First-principles data

We ran r2SCAN+rVV10 on the reaction C(CH3)3* → H* + CH2C(CH3)2(g) (β-hydride elimination; the group's β H atom goes to the As atom that bore the alkyl) at the two atoms of one dimer (As-C(CH3)3 and bare As) on β2 phase of the otherwise clean GaAs(001)-(2×4) surface (at a top dimer, A_cell = 2.55 nm²) (remark: other bonds change too; the saddle covers only part of the step; the surface rearranged as it relaxed) and found that its R(H-As) in the transition-state geometry, new bond is 1.76 Å, its d(C–H) at the TS (bond cleaved) is 1.46 Å, its transition-state interatomic distance of the As–C bond broken in the reaction, smaller of two values is 3.18 Å, its TS bond length of the longer of the two As–C bonds that are cleaved is 3.79 Å and its lower bound on ν_imag at the transition state is 976 cm⁻¹.